We ran optPBE-vdW on YCoGe in P4/nmm and found that its volume is 18.3 Å³ per atom.